First-principles data

According to DFT (r2SCAN), Ni6Yb3Si2 [Im-3m, cubic] has a hydrostatic bulk modulus of 113 GPa.

At the DFT (r2SCAN) level, TaZrN3 [Pnma, orthorhombic] shows a hydrostatic bulk modulus of 260 GPa.

At the DFT (r2SCAN) level, IrCoLa6 [R-3, rhombohedral] shows a hydrostatic bulk modulus of 34.3 GPa.

At the DFT (r2SCAN) level, Ni5Nb [F-43m, cubic] shows a hydrostatic bulk modulus of 221 GPa.

At the r²SCAN+rVV10 level, GeAsP [P21, monoclinic] shows a hydrostatic bulk modulus of 25.3 GPa.

At the DFT (r2SCAN) level, lanthanum tantalum oxynitride [P21/c, monoclinic] shows a hydrostatic bulk modulus of 210 GPa.

At the DFT (r2SCAN) level, Ni6Sc12Ge [Im-3, cubic] shows a hydrostatic bulk modulus of 82.4 GPa.

According to DFT (r2SCAN), defect chalcopyrite cadmium thiogallate has a hydrostatic bulk modulus of 43.6 GPa.